[HSE06-D3(BJ)//r2SCAN+rVV10 with a ωB97M-V cluster correction] (2×1)-reconstructed Si0.5Ge0.5(100) surface with each dimer atom terminated by one hydrogen atom, etch step (*Ge)(*Si)Si(OH)2 + H2O(g) → (*Si)Si(OH)3 + *GeH (H2O breaking the Si-Ge back bond; once the site has reacted with 1 H2O), at the Si that starts bonded to O at 1.64, O at 1.65, Si at 2.36 and Ge at 2.40 Å, whose 2.40 Å bond breaks, 1.22 nm² cell (remark: r2SCAN+rVV10 missed its lab check on barriers; one random arrangement of the alloy): activation energy E_a with respect to the adsorbed reactant state = 1.14 eV, saddle-point energy relative to the separated-reactant asymptote = 0.68 eV, reverse barrier height = 1.40 eV
[RPBE//r2SCAN+rVV10] H-terminated Si(001)-(2×1) stepped surface whose SB step edges are rebonded, reaction PH3(g) + H* → PH2* + H2(g) (exchange with a surface group; the two bonds swap partners) at a surface Si atom that is rebonded to a step, 4.73 nm² slab cell (remark: not checked against measurements): energy barrier measured from the adsorbed state = 2.07 eV, ΔE_TS with reactants at infinite separation as reference = 2.26 eV, reverse activation energy from the adsorbed products = 2.29 eV, overall activation energy, largest rise from any state to a later one, with desorption included = 2.26 eV
[rev-vdW-DF2//r2SCAN+rVV10] hydroxylated (101) surface of α-cristobalite SiO2, 4.9 OH nm⁻², all single silanols, reaction O-TaCl4* + BEt3 → O-TaEtCl3* + BEt2Cl (ligand swap with a co-reactant; following O-H* + TaCl5 → O-TaCl4* + HCl; the grafted Ta is bonded to one O and one OH of the surface), 1.63 nm² slab cell (remark: not checked against measurements; a higher saddle may lie on the way): energy barrier measured from the adsorbed state = 1.15 eV, ΔE_TS with reactants at infinite separation as reference = 0.65 eV, reverse activation energy from the adsorbed products = 0.51 eV, overall activation energy, largest rise from any state to a later one, with desorption included = 1.15 eV
[RPBE//r2SCAN+rVV10] InF3 (01-12) surface, ligand transfer F* + BCl3 → Cl* + BFCl2, which hands Cl to a top In atom (originally bonded to 6 F; already with 1 Cl in place of as many F), lateral cell area of 1.17 nm² (remark: r2SCAN+rVV10 missed its lab check on barriers): energy barrier from the adsorbed state = 1.26 eV, saddle-point energy relative to the separated reactants = 1.05 eV, reverse activation energy from the adsorbed products = 1.93 eV, overall energy barrier, desorption included (largest energy rise from any state to any later state) = 1.26 eV
[rev-vdW-DF2 on r2SCAN+rVV10 geometries] silicon-rich a-SiN:H ([H] = 13 at.%, cell composition Si52N56H16), reaction Si-N + HF → Si-F + H-N of one molecule with one Si-N bond, at the bond site of the lowest-energy saddle point identified (remark: barely checked against measurements; the glass is a bond-switching model; probably about 0.2 eV too low, to judge by coupled cluster on molecules; the molecule may have easier ways to react; the attacked bond doesn't fully break): activation energy relative to the molecule's lowest-energy state next to the bond = 0.41 eV
[rev-vdW-DF2//r2SCAN+rVV10] a-Al2O3 (7.2 OH/nm²), reaction PH2(tBu) → C4H10P* + H* (by P-H scission, with the H going to the surface's O; PH2(tBu) = (tert-butyl)phosphine), lateral cell area: 1.11 nm² (remark: r2SCAN+rVV10 missed its lab check on barriers; a lower path may exist; one patch of a glass that a learned potential made; the slab has a lower form): reaction barrier from the adsorbed state = 1.70 eV, ΔE‡ relative to the separated reactants = 0.85 eV
[HSE06-D3(BJ)//r2SCAN+rVV10] bare monoclinic WO3(001), etch step CH3Cl(g) → CH3 (on 1 O) + Cl (on 1 W) (CH3Cl breaking its C-Cl bond), 1.08 nm² cell (remark: not checked against measurements): energy barrier from the adsorbed state = 2.14 eV, saddle-point energy relative to the separated reactants = 1.46 eV, activation energy of the reverse reaction = 1.53 eV, effective barrier, defined as the largest rise from any state to a later state = 2.14 eV
[rev-vdW-DF2//r2SCAN+rVV10] clean W(110) surface, reaction Mo(NtBu)2(NMe2)2 → Mo(NtBu)2(NMe2)* + NMe2* (Mo(NtBu)2(NMe2)2 = bis(tert-butylimido)bis(dimethylamido)molybdenum) at a full inhibitor layer of (dimethylamino)trimethylsilane (bound by SiMe3(NMe2) → SiC5H14N* + ½ H2; 2.0 per nm²), lateral cell area: 1.48 nm² (remark: not checked against measurements; an unconfirmed saddle; its electronic state is in doubt; the inhibitors move aside, over an unknown barrier): reaction barrier from the adsorbed state = 2.69 eV
[rev-vdW-DF2//r2SCAN+rVV10] Ru(0001) clean surface, reaction BCl3 → BCl2* + Cl* (dissociative adsorption), 1.01 nm² slab cell (remark: r2SCAN+rVV10 missed its lab check on barriers): energy barrier measured from the adsorbed state = 0.03 eV, ΔE_TS with reactants at infinite separation as reference = -1.56 eV, activation energy of the reverse reaction = 0.90 eV
[r2SCAN+rVV10] bare Co(0001), reaction Mo(MeCp)(CO)2(NO) → C8H6MoNO3* + H* (by C-H scission; Mo(MeCp)(CO)2(NO) = dicarbonyl(methylcyclopentadienyl)(nitrosyl)molybdenum), 0.84 nm² cell (remark: this method missed its lab check on barriers; other bonds change too): reaction barrier from the adsorbed state = 1.35 eV, ΔE‡ relative to the separated reactants = -1.90 eV
[ωB97M-V//r2SCAN+rVV10] clean (-111) facet of monoclinic ZrO2, reaction Hf(NMe2)3* → Hf(NMe2)2* + NMe2* (further dissociation; following Hf(NMe2)4 → Hf(NMe2)3* + NMe2*; the grafted Hf is bonded to three O of the surface), 1.33 nm² slab cell (remark: not checked against measurements): E_a = 1.56 eV, activation energy of the reverse reaction = 0.20 eV
[r2SCAN+rVV10] non-crystalline Si3N4 with 4.3 surface NH2 and 4.3 surface NH per square nanometer, reaction NMe3 → C3H9N* (in which the surface's N-Si bond parts; NMe3 = trimethylamine), lateral cell area: 1.16 nm² (remark: this method missed its lab check on barriers; its edge-sharing tetrahedra may be unusually reactive; one patch of a glass that a learned potential made; the slab has a lower form): reaction barrier from the adsorbed state = 1.23 eV, ΔE‡ relative to the separated reactants = 0.66 eV